Computed values

Pb₃SSe₂ (#12), C2/m order
functional: MS0
remark: doubtful: it includes the strain energy of another functional's geometry
energy relative to the C2/c order: -0.889 meV/atom

SbTeSe₄ (#12), C2/m order
functional: PET-OMAD-S (machine-learned potential)
remark: doubtful: it includes the strain energy of another functional's geometry
energy relative to the C2/c order: -0.349 meV/atom

NaSbTe2 (P1), P1 order with 58% unlike pairs
functional: LAK
remark: doubtful: it includes the strain energy of another functional's geometry
energy relative to the C2/c order: 22.85 meV/atom

ordered Cs₀.₅Rb₀.₅O (#20), C2 order with 75% unlike pairs
functional: hybrid DFT (HSE06)
energy relative to the C2/c order: 0.214 meV/atom

Pb₃S₂Te (#12), C2/m order
functional: r²SCANh
remark: doubtful: it includes the strain energy of another functional's geometry
energy relative to the C2/c order: -8.419 meV/atom

Al2TaC2 (Imm2)
functional: PET-OMAD-S (machine-learned potential)
energy relative to the C2/c order: 12.94 meV/atom